Simulation summary

optB88-vdW//rev-vdW-DF2 predicts that the Langmuir–Hinshelwood step cyclo[C(C(CH)(CH2))CCHC(CH3)CHCH](a) + O(a) → cyclo[C(C(CH)(CH2))CCHC(CH2)CHCH](a) + OH(a) over Ru(10-15) (remark: the same calculation in rev-vdW-DF2 missed its lab check) has an E_act vs. separately adsorbed reactants of 1.73 eV. r²SCAN+rVV10//rev-vdW-DF2 gives the reaction Mo(CH2CHCH2)* + O* → Mo* + CH2CH(CH2)O* on Mo(321) (remark: the same calculation in rev-vdW-DF2 missed its lab check; the saddle is only one stage's, and another may be higher; DFT didn't follow the whole path) an E_act vs. separately adsorbed reactants of 2.86 eV.